{"formula": "zincblende BN", "case": "B-on-N antisite, charge +3, spin 1/2, about C1 symmetry, nucleus: B with 3 N at 1.48 to 1.60 Å and 1 B at 1.67 Å, 1.67 Å from the atom with the most spin", "xc": "HSE06", "remark": "this charge is never the stable one; in a test radical the isotropic part was over 25% off the all-electron value", "smallest-magnitude principal value of the ¹¹B hyperfine tensor [MHz]": 23.3, "intermediate-magnitude principal value of A(¹¹B) [MHz]": 24.8, "largest-magnitude principal value of A(¹¹B) [MHz]": 61.5, "part of the ¹¹B hyperfine constant a_iso due to core-electron spin polarization [MHz]": -14.1}